Computed values

ZrS3(001) with a cubic C(110) overlayer by r²SCAN+rVV10 -> ideal work of separation 0.60 J m⁻², dipole-induced potential shift at the interface -0.01 eV
Mg2NiIrAs2 [#72] by DFT (r2SCAN) -> Vzz(Ir) -5.68 ×10²¹ V/m², EFG asymmetry parameter η at the Ir site 0.21, magnitude of CQ(Ir) 112 MHz, highest nuclear quadrupole resonance frequency of iridium 56.5 MHz
In6Sn5 [#12] by DFT (r2SCAN) -> hull distance 84 meV per atom
trisodium trithioarsenite [#198], interstitial As (As(i)) by r²SCAN with HSE06 band edges (remark: further charges may be stable) -> N_unpaired (q = +3) 0.00